Calculated properties

anatase TiO2 supercell of 16 formula units with 1 Ti replaced by Bi and 1 H added interstitially, lowest-energy ordering among those searched, stress-free, space group Pm, ideal anatase axes with a ≤ b, single domain at 0 K, strain fixed
functional: DFT-LDA
remark: the same calculation in r2SCAN+rVV10 missed its lab check
mean static permittivity: 40.0
static permittivity along a: 45.8
static permittivity along b: 48.7
static permittivity along c: 25.5

tetragonal P42/nmc HfO2 with Ca and Mo substituting 3.12% and 3.12% of the cations, respectively, zero pressure, one Hf30CaMoO64 SQS
functional: r²SCAN
remark: the same calculation in r2SCAN+rVV10 missed its lab check; the tetragonal cell is distorted, and is tetragonal only on average; linear only in small fields
mean static permittivity (at fixed strain): 47.2
lowest principal static permittivity (at fixed strain): 20.3
middle principal static permittivity (at fixed strain): 55.2
highest principal static permittivity (at fixed strain): 66.0

tetragonal (P42/nmc) HfO2 with Al on 6.25% of the cation sites and W on 3.12% of the cation sites, stress-free, one quasi-random Hf29Al2WO64 cell
functional: r2SCAN+rVV10
remark: this method missed its lab check; the tetragonal cell is distorted, and is tetragonal only on average
mean static permittivity (at fixed strain): 27.8
lowest principal static permittivity (at fixed strain): 16.7
middle principal static permittivity (at fixed strain): 30.6
highest principal static permittivity (at fixed strain): 36.1

perovskite (BaTiO3)_8 containing 4 Ba-site Sr and 4 Ti-site Hf, single stress-free SQS, space group P1, pseudocubic axes a ≤ b ≤ c, single-domain response at 0 K and constant strain
functional: GGA-PBEsol
remark: the same calculation in r2SCAN+rVV10 missed its lab check; the cell is polar, so this may be a frozen ferroelectric's response
mean static permittivity: 61.9
static permittivity along a: 58.6
static permittivity along b: 68.8
static permittivity along c: 58.4

m-ZrO2 (space group P21/c) with substitutional Y at 12.5% and Si at 6.25% of cation sites plus charge-compensating vacancies at 3.12% of O sites, zero pressure, one Zr26Y4Si2O62 SQS
functional: DFT-LDA
remark: the monoclinic phase is strongly distorted
mean static permittivity (at fixed strain): 18.6
lowest principal static permittivity (at fixed strain): 16.5
middle principal static permittivity (at fixed strain): 18.1
highest principal static permittivity (at fixed strain): 21.3

anatase TiO2 supercell of 16 formula units with 1 Ti replaced by Pb and 2 H added interstitially, stress-free C2 cell, most stable atomic arrangement found, axes from the ideal anatase lattice (a ≤ b), evaluated for a single domain at 0 K with strain clamped
functional: r2SCAN+rVV10 with PBEsol's Born charges and ε∞
remark: this method missed its lab check
mean static permittivity: 38.6
static permittivity along a: 43.6
static permittivity along b: 43.6
static permittivity along c: 28.4

rutile TiO2 with 1 Zn for Ti and 2 F for O in 16 formula units, lowest arrangement found, stress-free, space group C2/m, the ideal rutile cell's axes a ≤ b, single domain at 0 K and fixed strain
functional: DFT-LDA
remark: the same calculation in r2SCAN+rVV10 missed its lab check; functionals disagree on whether it's polar; undoped rutile TiO2 comes out much too soft
mean static permittivity: 213
static permittivity along a: 151
static permittivity along b: 151
static permittivity along c: 338

Hf0.5Zr0.5O2 with the monoclinic P21/c structure and dual cation substitution by Ga (9.38%) and P (9.38%), zero pressure, one Hf13Zr13Ga3P3O64 SQS
functional: DFT-LDA
mean static permittivity (at fixed strain): 17.6
lowest principal static permittivity (at fixed strain): 15.2
middle principal static permittivity (at fixed strain): 17.1
highest principal static permittivity (at fixed strain): 20.4

HfO2 (polar orthorhombic, No. 29) doped with La and P on 6.25% and 6.25% of the cation sites respectively, zero pressure, one Hf28La2P2O64 SQS
functional: r2SCAN+rVV10
remark: the polar phase is strongly distorted
mean static permittivity (at fixed strain): 29.3
static permittivity along the long axis a (at fixed strain): 22.0
static permittivity along b (at fixed strain): 28.7
static permittivity along the polar axis c (at fixed strain): 37.2

B1 MgO in which 2 Mg atoms are replaced by Ga and 2 more by Li, in 16 formula units, lowest-energy ordering found, stress-free, P4/mmm symmetry, pseudocubic a ≤ b ≤ c, single-domain clamped crystal at 0 K
functional: GGA-PBEsol
remark: the same calculation in r2SCAN+rVV10 missed its lab check; r2SCAN+rVV10 misses the rise in permittivity seen in real (Be,Mg)O films
mean static permittivity: 12.7
static permittivity along a: 14.3
static permittivity along b: 11.9
static permittivity along c: 11.9

polar o-Hf0.5Zr0.5O2 with 6.25% of the cations replaced by Ba and 3.12% of the O sites left vacant as compensation, (111)-oriented film at 0% biaxial strain, single Hf15Zr15Ba2O62 special quasirandom structure
functional: r2SCAN+rVV10
remark: not checked against measurements
mean static permittivity (at fixed strain): 23.4
static permittivity normal to the film (at fixed strain): 23.9
mean optical permittivity: 4.84
static permittivity along the long axis a (at fixed strain): 21.1
static permittivity along b (at fixed strain): 23.4
static permittivity along the polar axis c (at fixed strain): 25.8

rutile TiO2 with 3 B for Ti and 1 interstitial B in 16 formula units, lowest arrangement found, stress-free, space group P1, the ideal rutile cell's axes a ≤ b, single domain at 0 K and fixed strain
functional: r2SCAN+rVV10 with PBEsol's Born charges and ε∞
remark: this method missed its lab check; the rutile cell can't hold a distortion that may lower it; the cell is polar, so this may be a frozen ferroelectric's response; undoped rutile TiO2 comes out much too soft
mean static permittivity: 63.7
static permittivity along a: 66.8
static permittivity along b: 69.5
static permittivity along c: 54.9

Tb-doped tetragonal (P42/nmc) ZrO2 with Tb on 18.8% of cation sites and compensating vacancies on 4.69% of O sites, zero pressure, one Zr26Tb6O61 SQS
functional: r2SCAN+rVV10
remark: this method missed its lab check; the tetragonal cell is distorted, and is tetragonal only on average; nearer to cubic than to tetragonal
mean static permittivity (at fixed strain): 34.0
lowest principal static permittivity (at fixed strain): 31.0
middle principal static permittivity (at fixed strain): 35.2
highest principal static permittivity (at fixed strain): 35.8

polar orthorhombic (Pca21) Hf0.5Zr0.5O2 with C on 3.12% of the anion sites and compensating vacancies on 3.12% of the O sites, stress-free, one quasi-random Hf16Zr16C2O60 cell
functional: DFT-LDA
mean static permittivity (at fixed strain): 24.6
static permittivity along the long axis a (at fixed strain): 21.3
static permittivity along b (at fixed strain): 26.1
static permittivity along the polar axis c (at fixed strain): 26.6

tetragonal (P42/nmc) Hf0.25Zr0.75O2 with Si on 3.12% of the cation sites, stress-free, one quasi-random Zr24Hf7SiO64 cell
functional: DFT-LDA
remark: the same calculation in r2SCAN+rVV10 missed its lab check
mean static permittivity (at fixed strain): 35.9
lowest principal static permittivity (at fixed strain): 23.0
middle principal static permittivity (at fixed strain): 42.0
highest principal static permittivity (at fixed strain): 42.8

tetragonal P42/nmc HfO2 with Y and Mo substituting 6.25% and 3.12% of the cations, respectively, zero pressure, one Hf29Y2MoO64 SQS
functional: r2SCAN+rVV10
remark: this method missed its lab check; the cell is held, and may deform if free; functionals disagree widely
mean static permittivity (at fixed strain): 53.1
lowest principal static permittivity (at fixed strain): 20.6
middle principal static permittivity (at fixed strain): 56.7
highest principal static permittivity (at fixed strain): 81.9

tetragonal (P42/nmc) Hf0.5Zr0.5O2 with Ge on 3.12% of the cation sites and Ce on 3.12% of the cation sites, stress-free, one quasi-random Hf15Zr15GeCeO64 cell
functional: r2SCAN+rVV10
remark: this method missed its lab check; functionals disagree widely
mean static permittivity (at fixed strain): 50.5
lowest principal static permittivity (at fixed strain): 19.4
middle principal static permittivity (at fixed strain): 64.5
highest principal static permittivity (at fixed strain): 67.5

tetragonal (P42/nmc) ZrO2 with Al on 6.25% of the cation sites and compensating vacancies on 1.56% of the O sites, with the dopants filling adjacent cation planes in turn, normal to the polar phase's c axis, stress-free, Zr30Al2O63 cell
functional: r2SCAN+rVV10
remark: this method missed its lab check
mean static permittivity (at fixed strain): 40.3
lowest principal static permittivity (at fixed strain): 19.6
middle principal static permittivity (at fixed strain): 47.6
highest principal static permittivity (at fixed strain): 53.7

perovskite BaZrO3 with 1 Sc for Zr and 1 Ta for Zr in 8 formula units, lowest arrangement found, stress-free, space group P4/mmm, pseudocubic axes a ≤ b ≤ c, single domain at 0 K and fixed strain
functional: r2SCAN+rVV10 with PBEsol's Born charges and ε∞
remark: this method missed its lab check; its symmetry isn't settled
mean static permittivity: 51.6
static permittivity along a: 54.0
static permittivity along b: 54.0
static permittivity along c: 46.7

CaTiO3 (perovskite, 8 f.u. cell, 1 C in place of Ti), unstressed, P1 symmetry, axes ordered a ≤ b ≤ c (pseudocubic), single domain, 0 K, fixed strain
functional: DFT-LDA
remark: the same calculation in r2SCAN+rVV10 missed its lab check; the cell is polar, so this may be a frozen ferroelectric's response; r2SCAN+rVV10 overestimates undoped CaTiO3's permittivity
mean static permittivity: 75.7
static permittivity along a: 59.0
static permittivity along b: 73.3
static permittivity along c: 94.8

Gd-doped m-ZrO2 (P21/c), 12.5 cat% Gd, with 3.12% compensating O vacancies, Zr28Gd4O62 SQS supercell, one configuration, matched to the polar phase's (001) plane at +2% biaxial strain, own lowest-energy orientation
functional: r²SCAN
remark: not checked against measurements
mean static permittivity (at fixed strain): 20.2
static permittivity normal to the film (at fixed strain, with its long axis in the film's plane and its twofold axis in the film's plane): 22.4
mean optical permittivity: 4.70
lowest principal static permittivity (at fixed strain): 17.6
middle principal static permittivity (at fixed strain): 20.6
highest principal static permittivity (at fixed strain): 22.4

Hf0.5Zr0.5O2 with the monoclinic P21/c structure and dual cation substitution by Y (9.38%) and V (9.38%), zero pressure, one Hf13Zr13Y3V3O64 SQS
functional: GGA-PBEsol
mean static permittivity (at fixed strain): 23.1
lowest principal static permittivity (at fixed strain): 18.3
middle principal static permittivity (at fixed strain): 24.4
highest principal static permittivity (at fixed strain): 26.7

perovskite (BaTiO3)_8 containing 3 Ba-site Nd and 3 Ti-site Al, single stress-free SQS, space group P1, pseudocubic axes a ≤ b ≤ c, single-domain response at 0 K and constant strain
functional: r2SCAN+rVV10 with PBEsol's Born charges and ε∞
remark: this method missed its lab check; a very soft mode makes the permittivity uncertain along one axis; functionals disagree over twofold along one direction; the cell is polar, so this may be a frozen ferroelectric's response
mean static permittivity: 159
static permittivity along a: 58.0
static permittivity along b: 295
static permittivity along c: 125

perovskite SrZrO3 supercell of 8 formula units with 2 Sr replaced by Gd and another 1 Sr removed, lowest-energy config. found, stress = 0, SG Pm, pseudocubic a ≤ b ≤ c, single domain, 0 K, const. strain
functional: DFT-LDA
remark: the same calculation in r2SCAN+rVV10 missed its lab check
mean static permittivity: 26.9
static permittivity along a: 29.2
static permittivity along b: 26.7
static permittivity along c: 24.8